According to PBEsol on r²SCAN geometries, the model's 12 Hf atoms bonded to six O in the amorphous HfO2 in a stack of TaN(001)/amorphous HfO2/TaN(001) (remark: atoms' shifts narrowly missed their lab check; one small model of the interface; the shift's zero is unsure by a few tenths of an eV; the frozen core made Hf's shifts 21% too large in test molecules) has an average initial-state Hf 4f binding energy minus the mean value in the amorphous HfO2 layer 3–5.5 Å from the metal of -0.16 eV, a lowest Hf 4f binding energy shift in the initial-state approximation, relative to the average binding energy in amorphous HfO2 at 3–5.5 Å from the metal of -0.74 eV and a highest hafnium 4f core-level binding-energy shift (initial state) from the average over the amorphous HfO2 region 3 to 5.5 Å from the metal of 0.34 eV.

According to PBEsol on r²SCAN geometries, the model's 50 Hf atoms bonded to seven O in the monoclinic HfO2(010) in a stack of W(110)/m-HfO2(010)/W(110) stack with 5.6 extra O atoms per nm² (remark: atoms' shifts narrowly missed their lab check; one small model of the interface; the shift's zero is unsure by a few tenths of an eV; the frozen core made Hf's shifts 21% too large in test molecules) has an average initial-state Hf 4f core-level shift relative to the mean binding energy 3–5.5 Å from the metal in monoclinic HfO2(010) of 0.03 eV, a lowest hafnium 4f binding-energy shift excluding final-state screening, referred to the average photoemission line in monoclinic-phase HfO2(010) between 3 and 5.5 Å from the metal of -0.46 eV and a max ΔBE_initial(Hf 4f) vs. the m-HfO2(010) average at 3–5.5 Å from the metal of 0.36 eV.

At the PBEsol on r²SCAN geometries level, the model's 17 Hf atoms bonded to six O in the amorphous HfO2 in a stack of TiN(001)/amorphous HfO2/TiN(001) (remark: atoms' shifts narrowly missed their lab check; one small model of the interface; the stack has a lower, rebuilt form; the shift's zero is unsure by a few tenths of an eV; the frozen core made Hf's shifts 21% too large in test molecules) shows an average initial-state Hf 4f binding energy minus the mean value in the amorphous HfO2 layer 3–5.5 Å from the metal of -0.06 eV, a lowest Hf 4f binding energy shift in the initial-state approximation, relative to the average binding energy in amorphous HfO2 at 3–5.5 Å from the metal of -0.78 eV and a highest hafnium 4f core-level binding-energy shift (initial state) from the average over the amorphous HfO2 region 3 to 5.5 Å from the metal of 0.55 eV.